Calculated properties

[vdW-DF3-opt1] Rh1 Ti3 in Cmcm, orthorhombic, (001)-oriented surface, 17.5 Å film: DOS near EF (about ±0.2 eV) = 1.157 states/eV per atom
[r2SCAN] full-Heusler FeCo2Ga, substitutional Pb on the Co site (PbCo), 1 in 16: a = 5.785 angstrom, mean dopant-site bond length (CN = 8) = 2.694 angstrom, ΔV/V (per-atom volumes) = 6.103 %
[r2SCAN+rVV10] FeAlGe in P4/nmm, (001) surface, 21.9 Å film: specific surface energy = 1.69 J/m²
[HSE06] Ag1 Ca2 Se4 Y1 in P2/m, monoclinic, substitutional Br on the Se site (BrSe) (next to 2 Ag, 3 Ca and 1 Y), 1 in 16: calculated largest eigenvalue gap in the neighborhood of the Fermi level = 1.765 eV, calculated occupied-unoccupied gap = 0.000 eV
[PBEsol] La1 Ni2 Sc1 Sn2 in C2/m, monoclinic: DOS near EF (about ±0.4 eV) = 0.607 states/eV per atom
[PBEsol] Mg2 N3 Ta1 in C2/c, monoclinic: softest optical mode frequency at q = 0 (negative if unstable) = 118.8 cm-1
[HSE06] B4 Ca1 Nb1 in P6/mmm, hexagonal, (11-20)-oriented surface, 9.3 Å film: DOS near EF (about ±0.2 eV) = 0.269 states/eV per atom
[WC] RbBS3 in P21/c, (001) surface, 8.4 Å film: ionization potential = 4.43 eV